{"formula": "HgZnSSe", "sg": "Pm", "case": "(010) surface, film thickness 18.1 Å", "xc": "HSE06 hybrid DFT", "calculated smallest direct gap [eV]": 1.635}
{"formula": "L12 AuCu3", "sg": "Pm-3m", "case": "In substituting for Au, substituted fraction x = 1/8", "xc": "r2SCAN meta-GGA", "cell parameter a [angstrom]": 3.746, "average distance from the dopant site to its 12 nearest neighbors [angstrom]": 2.671, "relative change in volume per atom [%]": 0.731}
{"formula": "YSc2InN4", "sg": "Imma", "case": "(110) surface, film thickness 9.2 Å", "xc": "DFT (PBEsol)", "electron affinity χ [eV]": 2.66}
{"formula": "KPbF2Br", "sg": "Cmcm", "case": "(110) surface, film thickness 10.8 Å", "xc": "PET-MAD-S 1.6 (machine-learned potential)", "surface energy [J m-2]": 0.27}
{"formula": "BaCuBi", "sg": "P-6m2", "case": "(11-20) surface, film thickness 11.6 Å", "xc": "r2SCAN meta-GGA", "average nearest-neighbour interatomic distance [angstrom]": 2.879, "slab thickness between the outermost nuclei [angstrom]": 9.604, "shortest nearest-neighbor distance [angstrom]": 2.562}
{"formula": "MoPd2Si3", "sg": "Pmc21", "case": "(010) surface, film thickness 18.3 Å", "xc": "r2SCAN meta-GGA", "average nearest-neighbour interatomic distance [angstrom]": 2.435, "slab thickness between the outermost nuclei [angstrom]": 16.98, "shortest nearest-neighbor distance [angstrom]": 2.374}
{"formula": "Li3Ba2TaN4", "sg": "C2/c", "case": "(001) surface, film thickness 14.4 Å", "xc": "HSE06 hybrid DFT", "electron affinity χ [eV]": 1.09}
{"formula": "Fr2AgBiCl6", "sg": "Fm-3m", "case": "neutral missing Cl atom, relative to the pure elements, supercell of 30 atoms", "xc": "r²SCAN+D4", "remark": "doubtful: it includes the strain energy of another functional's geometry", "E_f [eV]": 3.22}
{"formula": "Y5Bi4S", "sg": "I4/m", "case": "(001) surface, film thickness 9.2 Å", "xc": "DFT (PBEsol)", "mean density of states in a window of roughly ±0.2 eV centred on EF [states/eV per atom]": 0.303}
{"formula": "ThRhSb", "sg": "F-43m", "case": "Se substituting for Sb, 1 in 8", "xc": "r2SCAN meta-GGA", "cell parameter a [angstrom]": 6.685, "average distance from the dopant site to its 4 nearest neighbors [angstrom]": 3.061, "relative change in volume per atom [%]": -0.844}
{"formula": "Sb3O4Cl", "sg": "P2/c", "case": "neutral missing Cl atom, 32-atom supercell", "xc": "r2SCAN meta-GGA", "remark": "doubtful: the result may have an error that comes from the set-up or the analysis", "maximum atom-resolved spin moment [Bohr magnetons]": 0.046}
{"formula": "YRu2CP", "sg": "Cmcm", "xc": "SevenNet-l3i5 (machine-learned potential)", "V/N [Å^3/atom]": 14.8}
{"formula": "YRuP", "sg": "P-62m", "xc": "PBEsol+DMFT", "maximum PM-phase persistent d-shell moment [Bohr magnetons]": 0.099, "largest instantaneous d-shell moment m_inst [Bohr magnetons]": 1.463}
{"formula": "Fe4Co", "sg": "Fmmm", "xc": "r2SCAN meta-GGA", "mean density of states in a window of roughly ±0.2 eV centred on EF [states/eV per atom]": 0.495, "spin polarization P close to the Fermi level [%]": -48.93, "maximum atom-resolved spin moment [Bohr magnetons]": 2.803}
{"formula": "YCu2O4", "sg": "I41/a", "xc": "MGGAC", "magnetization M [Bohr magnetons per atom]": 0.14}
{"formula": "TaNbGe", "sg": "Pnma", "case": "(001) surface, 8.4 Å film", "xc": "HSE03", "remark": "doubtful: it includes the strain energy of another functional's geometry", "surface energy [J m-2]": 2.40}
{"formula": "CrSi", "sg": "P4/nmm", "case": "(110) surface, 10.6 Å film", "xc": "SCAN+rVV10", "mean density of states in a window of roughly ±0.2 eV centred on EF [states/eV per atom]": 0.548}
{"formula": "GaAlAsSb", "sg": "P1", "case": "neutral missing As atom (site 2 of 3), 36-atom supercell", "xc": "DFT (PBEsol)", "calculated electronic gap between occupied and empty levels [eV]": 0.000}
{"formula": "Ca2WO5", "sg": "C2", "case": "(001) surface, film thickness 21.5 Å", "xc": "HSE06 hybrid DFT", "average nearest-neighbour interatomic distance [angstrom]": 1.951, "slab thickness between the outermost nuclei [angstrom]": 19.40, "shortest nearest-neighbor distance [angstrom]": 1.776}
{"formula": "SrSn3", "sg": "R-3m", "xc": "DFT (PBEsol)", "cell parameter a [angstrom]": 6.861, "lattice parameter c [angstrom]": 32.88, "experiment": "a = 6.94, c = 33.01 Å (Mg3In type)"}
{"formula": "LaZn3N3", "sg": "P63/mmc", "case": "Ga substituting for Zn (4-fold site), 1 in 18", "xc": "DD-r²SCANH", "remark": "doubtful", "net spin magnetization integrated over the cell [Bohr magnetons]": 0.999}
{"formula": "MnCo2Sn", "sg": "Fm-3m", "case": "Fe substituting for Co, 1 in 16", "xc": "r2SCAN meta-GGA", "energy of substitution [eV]": 0.81}
{"formula": "Cu2GeS2Te", "sg": "Imm2", "xc": "r²SCAN+rVV10", "heat of formation [eV atom⁻¹]": -0.34}
{"formula": "La2ScTiO6", "sg": "P21/c", "case": "(010) surface, film thickness 8.5 Å", "xc": "HSE06 hybrid DFT", "maximum atom-resolved spin moment [Bohr magnetons]": 0.719}
{"formula": "Hg3S2Se", "sg": "Cmc21", "case": "(010) surface, film thickness 10.9 Å", "xc": "BEEF-vdW", "calculated smallest direct gap [eV]": 0.585}
{"formula": "CuBS2", "sg": "I-42d", "case": "Co substituting for B, substituted fraction x = 1/10", "xc": "r2SCAN meta-GGA", "cell parameter a [angstrom]": 5.004, "lattice parameter c [angstrom]": 9.197, "average distance from the dopant site to its 4 nearest neighbors [angstrom]": 2.189, "relative change in volume per atom [%]": 2.379}
{"formula": "Ca3Pd7Ag2", "sg": "C2/m", "case": "neutral Ag self-interstitial, 36-atom supercell", "xc": "r2SCAN meta-GGA", "mean density of states in a window of roughly ±0.4 eV centred on EF [states/eV per atom]": 0.398}
{"formula": "Ba2Sr8Mg", "sg": "C2/m", "case": "(001) surface, film thickness 8.7 Å", "xc": "GAM", "workfunction [eV]": 2.68}
{"formula": "NbTa5W3", "sg": "Imm2", "xc": "vdW-DF-cx", "remark": "doubtful: it includes the strain energy of another functional's geometry", "mixing enthalpy with respect to I4/mmm NbW8 and I4/mmm NbTa8 [meV atom⁻¹]": -54.38}
{"formula": "CsCuF3", "sg": "P4/mbm", "case": "(101) surface, 8.4 Å film", "xc": "DFT (PBEsol)", "magnetization M [Bohr magnetons per atom]": 0.04}
{"formula": "Hf2VSnS8", "sg": "P2/m", "case": "nanosheet, 2-layer", "xc": "vdW-DF-C09", "workfunction [eV]": 6.00}
{"formula": "rhombohedral LaCuO3", "case": "Gd substituting for La, substituted fraction x = 1/8", "xc": "HSE06 hybrid DFT", "remark": "doubtful: it includes the strain energy of another functional's geometry", "energy of substitution [eV]": -1.55}